First-principles data

* gaseous Al(C2H5)2(dmap), 10 Pa in 100 Pa of N2, dmap: 1-dimethylamino-2-propoxide: unimolecular rate theory on PBE0-D3(BJ) (remark: the same calculation in ωB97M-V missed its lab check on main-group rates) log10 of the total one-step unimolecular decomposition rate in s⁻¹ (100 °C) -15.1, log10 of the total one-step unimolecular decomposition rate in s⁻¹ (200 °C) -9.2, log10 of the total one-step unimolecular decomposition rate in s⁻¹ (300 °C) -5.3, log10 of the total one-step unimolecular decomposition rate in s⁻¹ (400 °C) -2.5, temperature at which the total one-step unimolecular decomposition rate reaches 0.01 s⁻¹ 420 °C
* gaseous Al(CH3CH(CH2)CH3)2(acac), 10 Pa in 100 Pa of N2, acac: acetylacetonate: unimolecular rate theory on PBE0-D3(BJ) (remark: the same calculation in ωB97M-V missed its lab check on main-group rates) log10 of the total one-step unimolecular decomposition rate in s⁻¹ (100 °C) -14.2, log10 of the total one-step unimolecular decomposition rate in s⁻¹ (200 °C) -8.3, log10 of the total one-step unimolecular decomposition rate in s⁻¹ (300 °C) -4.4, log10 of the total one-step unimolecular decomposition rate in s⁻¹ (400 °C) -1.6, temperature at which the total one-step unimolecular decomposition rate reaches 0.01 s⁻¹ 385 °C
* gaseous cyclo[CH2CH2CH2CH2CHCH], 10 Pa in 100 Pa of N2: unimolecular rate theory on r2SCAN-D4//PBE0-D3(BJ) (remark: the same calculation in ωB97M-V missed its lab check on main-group rates; faster routes may be missing) log10 of the total one-step unimolecular decomposition rate in s⁻¹ (100 °C) -19.5, log10 of the total one-step unimolecular decomposition rate in s⁻¹ (200 °C) -12.7, log10 of the total one-step unimolecular decomposition rate in s⁻¹ (300 °C) -8.2, log10 of the total one-step unimolecular decomposition rate in s⁻¹ (400 °C) -5.0, temperature at which the total one-step unimolecular decomposition rate reaches 0.01 s⁻¹ 530 °C
* gaseous HiPr-amd, 10 Pa in 100 Pa of N2, HiPr-amd: N,N'-diisopropylacetamidine: unimolecular rate theory on ωB97M-V//PBE0-D3(BJ) (remark: this method missed its lab check on main-group rates; faster routes may be missing) log10 of the total one-step unimolecular decomposition rate in s⁻¹ (100 °C) -19.8, log10 of the total one-step unimolecular decomposition rate in s⁻¹ (200 °C) -12.9, log10 of the total one-step unimolecular decomposition rate in s⁻¹ (300 °C) -8.1, log10 of the total one-step unimolecular decomposition rate in s⁻¹ (400 °C) -4.1, temperature at which the total one-step unimolecular decomposition rate reaches 0.01 s⁻¹ 465 °C
* gaseous CH3F, 10 Pa in 100 Pa of N2: unimolecular rate theory on r2SCAN-D4//PBE0-D3(BJ) (remark: the same calculation in ωB97M-V missed its lab check on main-group rates) log10 of the total one-step unimolecular decomposition rate in s⁻¹ (100 °C) -42.3, log10 of the total one-step unimolecular decomposition rate in s⁻¹ (200 °C) -30.6, log10 of the total one-step unimolecular decomposition rate in s⁻¹ (300 °C) -23.0, log10 of the total one-step unimolecular decomposition rate in s⁻¹ (400 °C) -17.7
* gaseous Al(iPr-amd)(C2H5)2, 10 Pa in 100 Pa of N2, iPr-amd: N,N'-diisopropylacetamidinate: unimolecular rate theory on PBE0-D3(BJ) (remark: the same calculation in ωB97M-V missed its lab check on main-group rates) log10 of the total one-step unimolecular decomposition rate in s⁻¹ (100 °C) -16.9, log10 of the total one-step unimolecular decomposition rate in s⁻¹ (200 °C) -10.6, log10 of the total one-step unimolecular decomposition rate in s⁻¹ (300 °C) -6.5, log10 of the total one-step unimolecular decomposition rate in s⁻¹ (400 °C) -3.4, temperature at which the total one-step unimolecular decomposition rate reaches 0.01 s⁻¹ 450 °C